W at the Σ13 (431)[-111] symmetric tilt grain boundary in fcc Cu, substituting for Cu 2.4 Å from the boundary plane, one solute atom per 0.98 nm² by DFT (r2SCAN) (remark: this method missed its lab check) → segregation energy relative to a substitutional site in bulk Cu (negative = favorable segregation) -0.25 eV
Ti at the coincidence interface of Cu(111) with two sheets of 2H-MoS2, solute on an Cu site 3.1 Å from the interface, one per 1.04 nm², 19:12 cell match, 6.6° rotation, MoS2 strain -0.2% and -0.2% by r²SCAN+rVV10 (remark: not checked against measurements; an idealized interface, with no sites tried inside the MoS2) → segregation energy relative to a substitutional site in bulk Cu (negative = favorable segregation) -0.19 eV
Zr solute atom at a CSL interface of Cu(111) and Ti(0001), most open Cu site substituted, 1 solute/0.66 nm², supercell of 4:3 surface cells, relative rotation 30°, strain in Ti -0.6% and -0.6% by DFT (r2SCAN) (remark: not checked against measurements; an idealized interface, with no sites tried inside the Ti) → segregation energy relative to a substitutional site in bulk Cu (negative = favorable segregation) -0.12 eV
Ni at the Cu(111)/Ta2N(0001) coincidence interface (trigonal Ta2N, Ta-terminated), Γ = 1/0.72 atoms/nm², 13:9 interface supercell, twisted by 13.9°, Ta2N lattice strained -1.2% and -1.2% by RPBE (remark: not checked against measurements; an idealized interface, with no sites tried inside the Ta2N) → impurity segregation energy from substitutional solution in bulk copper, energetically most favourable site (negative if bound) -0.23 eV
As at the Cu(111)/TiN(111) coincidence interface with N-terminated TiN, on the most strongly compressed Cu site, 0.66 nm²/solute, 4:3 matched surface cells, rotated 30°, TiN strained by -2.4%/-2.4% by DFT (r2SCAN) (remark: not checked against measurements; an idealized interface, with no sites tried inside the TiN) → segregation energy relative to a substitutional site in bulk Cu (negative = favorable segregation) 0.23 eV
Pd at the coincidence boundary between Cu (111) and 3C-SiC (-1-1-1) terminated by C, substituting on the most open Cu site, one solute atom per 0.72 nm², matched at 13:9 surface cells, rotated by 13.9°, SiC strained by -1.4% and -1.4% by DFT (r2SCAN) (remark: not checked against measurements; an idealized interface, with no sites tried inside the SiC) → segregation energy relative to a substitutional site in bulk Cu (negative = favorable segregation) 0.04 eV
Ti at the coincidence interface of Cu(111) with two sheets of graphene, one solute atom per 0.66 nm², matched at 12:13 surface cells, rotated by 16.1°, graphene strained by -1.5% and -1.5% by r²SCAN+rVV10 (remark: not checked against measurements; an idealized interface, with no sites tried inside the graphene) → impurity segregation energy from substitutional solution in bulk copper, energetically most favourable site (negative if bound) -0.13 eV
Ta at the Cu(111)/α-quartz SiO2(0001) coincidence interface with O-terminated SiO2, solute on an Cu site 0.2 Å from the interface, one per 0.66 nm², 4:1 cell match, 0° rotation, SiO2 strain 2.8% and 2.8% by DFT (r2SCAN) (remark: not checked against measurements; an idealized interface, with no sites tried inside the SiO2; may depend strongly on the coverage; the solute relaxes over 1 Å off that site) → segregation energy relative to a substitutional site in bulk Cu (negative = favorable segregation) -1.66 eV
Hf at the coincidence interface of Cu(111) with Ta-terminated WC-type TaN(0001), substituting on the most compressed Cu site, one solute atom per 0.66 nm², matched at 4:3 surface cells, rotated by 30°, TaN strained by -0.6% and -0.6% by DFT (r2SCAN) (remark: not checked against measurements; an idealized interface, with no sites tried inside the TaN) → segregation energy relative to a substitutional site in bulk Cu (negative = favorable segregation) -0.12 eV
Ag solute atom at a CSL interface of Cu(111) and Mo(110), solute on the most compressed Cu site, 1 solute per 1.11 nm², 10:8 surface-cell match, 5.3° rotation, Mo strained 0.3% and -1.7% by DFT (r2SCAN) (remark: not checked against measurements; an idealized interface, with no sites tried inside the Mo) → segregation energy relative to a substitutional site in bulk Cu (negative = favorable segregation) -0.01 eV
W solute atom at a CSL interface of Cu(111) and Ru(0001), solute on the most compressed Cu site, 1 solute per 0.72 nm², 13:12 surface-cell match, 16.1° rotation, Ru strained -2.7% and -2.7% by DFT (r2SCAN) (remark: not checked against measurements; an idealized interface, with no sites tried inside the Ru) → segregation energy relative to a substitutional site in bulk Cu (negative = favorable segregation) -0.19 eV
bismuth segregated at the Cu(111)∥N-terminated wz-AlN(000-1) coincidence interface, solute on an Cu site 2.9 Å from the interface, one per 0.72 nm², 13:9 cell match, 13.9° rotation, AlN strain -2.2% and -2.2% by DFT (r2SCAN) (remark: not checked against measurements; an idealized interface, with no sites tried inside the AlN; the cell's two interfaces act on each other across the thin layer; may depend strongly on the coverage) → segregation energy relative to a substitutional site in bulk Cu (negative = favorable segregation) -1.16 eV
interfacial Ca in the Cu(111)/Si3N4(0001) coincidence interface (beta polymorph of Si3N4), solute on an Cu site 0.3 Å from the interface, one per 0.50 nm², 9:1 cell match, 0° rotation, Si3N4 strain -0.3% and -0.3% by DFT (r2SCAN) (remark: not checked against measurements; an idealized interface, with no sites tried inside the Si3N4) → segregation energy relative to a substitutional site in bulk Cu (negative = favorable segregation) -2.33 eV